Calculated properties

Formula  Space group  System  Functional  Remark  Result
ZrMoSe$_{3}$Te  P3m1  -  rVV10  -  mean density of states in a window of roughly ±0.4 eV centred on E$_{F}$ 0.468 states/eV per atom
BaSn4Sb2  R-3m  neutral Sn vacancy (10-fold site), 28-atom cell, from the pure elements  PET-OMat-S (machine-learned potential)  -  E$_{f}$ -0.03 eV
MgYPd$_{5}$P$_{2}$  P4/mmm  -  MACE-MPA-0 (machine-learned potential)  -  formation enthalpy -0.86 eV atom⁻¹
La$_{4}$PdSeS$_{2}$  P2/m  -  DFT-PBEsol  -  unit-cell edge length a 7.277 Å; b-axis lattice constant 4.131 Å; lattice parameter c 7.281 Å; D$_{calc}$ 6.474 g/cm³; average nearest-neighbour interatomic distance 2.927 Å; S–neighbour distance averaged over the 6 closest atoms 2.913 Å
FePt$_{2}$Au(11$\bar{2}$0)  R$\bar{3}$m  t$_{film}$ = 4.1 Å  HSE12s  -  mean density of states in a window of roughly ±0.2 eV centred on E$_{F}$ 0.329 states/eV per atom; spin polarization around the Fermi energy 1.68 %; maximum atom-resolved spin moment 3.586 μ_B
WTiC$_{2}$(10$\bar{1}$0)  P31m  t$_{film}$ = 5.9 Å  DFT-r2SCAN  -  average nearest-neighbour interatomic distance 1.976 Å; separation of the film's two opposite outermost atomic planes 4.931 Å; minimum nearest-neighbour distance 1.851 Å
PtCuGa$_{4}$(1 0 1)  P4/mmm  t$_{film}$ = 6.7 Å  DFT-r2SCAN  -  surface energy γ 0.95 J/m2
Ru$_{5}$Rh$_{2}$Al$_{7}$  P2/m  Ag-for-Ru substitution (Ag$_\text{Ru}$) (site 2 of 3), substituted fraction x = 1/10  DFT-r2SCAN  -  mean density of states in a window of roughly ±0.4 eV centred on E$_{F}$ 0.460 states/eV per atom
Mg3CuAl3Ge2  P31m  Sb substituting for Ge, 1 in 6  DFT-r2SCAN  -  mean density of states in a window of roughly ±0.4 eV centred on E$_{F}$ 0.246 states/eV per atom
Mn$_{2}$Ge  P$\bar{6}$2m  -  DFT-PBEsol  -  average volume per atom 13.2 Å^3/atom
Ag$_{3}$PSe$_{4}$  I$\bar{4}$2m  Au-for-Ag substitution (Au$_\text{Ag}$) (site 1 of 2), substituted fraction x = 1/12  DFT-PBEsol  -  ΔE$_{sub}$ 0.45 eV
Ru$_{3}$Co$_{5}$Si$_{8}$  R3  Ir-for-Co substitution (Ir$_\text{Co}$) (next to 7 Si), substituted fraction x = 1/10  DFT-PBEsol  -  ΔE$_{sub}$ 0.08 eV
NiCuAl  I4mm  -  MACE-MPA-0 (machine-learned potential)  without LO-TO splitting  maximum zone-center phonon frequency (no LO-TO splitting) 291 cm-1
KCrOsO$_{6}$(11$\bar{2}$0)  P312  t$_{film}$ = 5.1 Å  DFT-PBEsol  not the ground state  maximum atom-resolved spin moment 0.798 μ_B
Na2CuF4  P21/c  (010) surface, 4.6 Å film  DFT-r2SCAN  -  average nearest-neighbour interatomic distance 1.984 Å; separation of the film's two opposite outermost atomic planes 2.802 Å; minimum nearest-neighbour distance 1.884 Å
Hf$_{2}$PtSe$_{3}$Te$_{3}$  -  S-for-Se substitution (S$_\text{Se}$) (site 2 of 3) in a sheet, substituted fraction x = 1/9  DFT-PBEsol  doubtful  valence band maximum below the vacuum level 4.74 eV
ordered In$_{0.875}$Al$_{0.125}$P$_{0.5}$As$_{0.5}$  Cmm2  neutral P on the As site (P$_\text{As}$) (next to 4 In), 32-atom simulation cell  DFT-r2SCAN  -  mean outward displacement of first-shell atoms from the defect site -0.057 Å; largest displacement magnitude among host-lattice atoms 0.059 Å
Ag$_{2}$InBSe$_{4}$  I$\bar{4}$  Ti-for-In substitution (Ti$_\text{In}$), substituted fraction x = 1/4  DFT-HSE06  -  ΔE$_{sub}$ -1.22 eV
Ca$_{2}$PtCuAl$_{4}$  Pm  -  BEEF-vdW  -  mean density of states in a window of roughly ±0.4 eV centred on E$_{F}$ 0.392 states/eV per atom
Rb2AgBr3Cl  Amm2  neutral Cl vacancy, 28-atom cell  DFT-HSE06  -  mean density of states in a window of roughly ±0.4 eV centred on E$_{F}$ 0.286 states/eV per atom
U$_{2}$AsN$_{2}$  P$\bar{3}$m1  neutral vacancy on the U sublattice (V$_\text{U}$), 30-atom simulation cell  HISS  -  net magnetic moment of the simulation cell (spin only) 12 μ_B; maximum atom-resolved spin moment 1.471 μ_B
CaHgO$_{2}$  P6$_{3}$/mmc  -  DFT-r2SCAN  -  formation enthalpy -1.92 eV atom⁻¹
Ga$_{2}$NP  Cm  -  r2SCAN+rVV10  -  average volume per atom 15.3 Å^3/atom
TaNbCAs  P$\bar{6}$m2  -  DFT-HSE06  -  mean density of states in a window of roughly ±0.4 eV centred on E$_{F}$ 0.277 states/eV per atom